DFT results

Calculations on PuNp<sub>3</sub>K<sub>4</sub>Se<sub>8</sub> [R-3m] with r2SCAN+rVV10 yield an other spins edge below the valence band top of 1.79 eV and an other spins edge above the conduction band bottom of 0.85 eV.